Computed values

TiN(111) bearing a full monolayer of O on the next N sites, one third of them capped with H, vs. amorphous SiO2 at 4.1 OH/nm², initial uptake of trichloro(cyclopentadienyl)hafnium with no inhibitor, 10 Pa precursor partial pressure
functional: transition-state theory on rev-vdW-DF2//r2SCAN+rVV10 (no better than guessing on published processes)
remark: this method missed its lab check on sticking probabilities; first steps on ideal surfaces, not a film's selectivity; one patch of a glass that a learned potential made; the slab has a lower form; this approach missed its lab check on selectivity; uptake on SiO2 may be too low; uptake on oxidised TiN may be too low
log10 of the uptake rate ratio, surface-oxidized TiN versus SiO2, 150 °C: -4.1
log10 of the uptake rate ratio, surface-oxidized TiN versus SiO2, 250 °C: -3.2
log10 of the uptake rate ratio, surface-oxidized TiN versus SiO2, 350 °C: -2.6